Computed values

Q: What does r2SCAN+rVV10 give for a cubic K2SiF6(111)/orthorhombic PtF4(100) junction?
A: The work of separation (WoS) is 0.208 J/m2, the minimum distance across the interface d_min is 2.74 Å and the interfacial dipole shift is -1.09 eV.

Q: What does r²SCAN give for Ho4Pt9Al24 (P-1) (remark: 4f moments left out)?
A: The net magnetization is 0.00 Bohr magnetons per atom.

Task: estimate the r2SCAN+rVV10 with HSE06 band edges result for the fcc Au(111)/vacancy-ordered double perovskite Cs2ZrCl6(111) interface (remark: this method failed a lab check: a barrier's change between two metals on one substrate).
Answer: ΦBn 1.70 eV and ΦBp 3.22 eV

Q: What does r2SCAN+rVV10 give for a fluorite CaF2(111)/SiO2(101) (P41212) junction?
A: The minimum distance across the interface d_min is 1.59 Å and the interfacial dipole shift is -2.44 eV.